First-principles data

| Formula | System | Functional | Remark | Result |
|---|---|---|---|---|
| (110)-oriented silicon in which every top surface atom carries one H atom | etch step (*Si)(*SiH)SiCl2 → the surface without it + SiCl2(g) (SiCl2 leaving; once the site has reacted with 1 HCl), 1.25 nm² cell | r2SCAN+rVV10 | - | out-of-plane dipole change per cell at the transition state (relative to the surface before reaction, positive outwards) 0.13 e Å; outward dipole difference per cell, μ$_{final}$ − μ$_{initial}$, between the surfaces after and before the step, with any gaseous product desorbed 0.19 e Å |
| H-terminated Si$_{0.5}$Ge$_{0.5}$(100)-(2×1) with one H per dimer atom | etch step (*Ge)(*GeH)(*Si)SiH + H2O(g) → (*GeH)(*Si)SiH(OH) + *GeH (H2O breaking the Si-Ge back bond), at the Si that starts bonded to H at 1.49, Si at 2.36, Ge at 2.40 and Ge at 2.45 Å, whose 2.40 Å bond breaks, 1.22 nm² cell | r2SCAN+rVV10 | one random arrangement of the alloy | out-of-plane dipole change per cell at the transition state (relative to the surface before reaction, positive outwards) 0.24 e Å; Hirshfeld charge on the reacting Ge atom at the transition state -0.07 e; Hirshfeld charge on the reacting Si atom at the transition state 0.18 e; Hirshfeld charge on the reacting O atom at the transition state -0.15 e; Hirshfeld charge on the reacting H atom at the transition state 0.08 e; out-of-plane dipole change per cell with the reaction products still adsorbed (relative to the surface before reaction, positive outwards) 0.15 e Å |